ZrN/ZnO(10-10) by r2SCAN with HSE06 band edges (remark: this method failed its lab check) -> Schottky barrier Φ_n -0.13 eV, Schottky barrier Φ_p 2.63 eV
Sn(110) [I41/amd]/Cu2MgSiSe4(010) [Pmn21] interface by r2SCAN+rVV10 with HSE06 band edges (remark: this method failed a lab check: a barrier's change between two metals on one substrate) -> Schottky barrier Φ_n 0.91 eV, Schottky barrier Φ_p 1.20 eV
Cmcm ZrGe2(010) on F-43m ZnSe(110) by r2SCAN+rVV10 with HSE06 band edges (remark: this method failed a lab check: a barrier's change between two metals on one substrate) -> Schottky barrier Φ_n 0.85 eV, Schottky barrier Φ_p 1.49 eV
VGe2/3C-SiC(001) by r2SCAN with HSE06 band edges (remark: this method failed its lab check) -> Schottky barrier Φ_n 0.33 eV, Schottky barrier Φ_p 1.89 eV
HfS2 monolayer/W(100) by r2SCAN+rVV10 with HSE06 band edges (remark: this method failed a lab check: a barrier's change between two contacts, against spectra) -> Schottky barrier Φ_n 0.409 eV, Schottky barrier Φ_p 1.645 eV
largely disordered Ta3Ca on top of a-ZrO2, with 2 O/nm² at the interface by DFT (r2SCAN) (remark: a learned potential made the glass; this method failed its lab check) -> WF_eff 3.606 eV
Ir3Ni on top of a-HfSiO4 by DFT (r2SCAN) (remark: a learned potential made the glass) -> Φ_m,vac (separated metal slab) 4.909 eV, rigid work of separation 1.069 J/m^2
R-3m RbErO2(10-14) on P21/c La2SiO5(100) by r2SCAN+rVV10 with HSE06 band edges (remark: 4f levels left out) -> valence band step from La2SiO5 to RbErO2 0.56 eV, conduction band step from La2SiO5 to RbErO2 -0.59 eV